First-principles data

According to HSE06, a nearest-neighbor C_B–Mg_B pair in h-BN (at the measured lattice, charge -1, spin 1/2, about C1 symmetry, nucleus: B with 3 N at 1.43 to 1.44 Å, 2.47 Å from the atom with the most spin) (remark: this charge is never the stable one; in a test radical the isotropic part was over 25% off the all-electron value) has an isotropic ¹¹B hyperfine coupling constant of 1.67 MHz and a dipolar hyperfine coupling T of ¹¹B (A∥ = a_iso + 2T) of 1.42 MHz.